Within HSE06, a H interstitial in alpha-Bi2Se3 is found to have a d_NN(H–Se) at q = +1 of 1.48 Å.